SnGeO₄, (100)-oriented film, approximately 10 Å in thickness, {110}-oriented in the parent tetragonal frame, tellurium in place of the outermost oxygen | LDA (remark: doubtful) | density of states N(E) averaged over approximately EF ± 0.2 eV: 0.124 states/eV per atom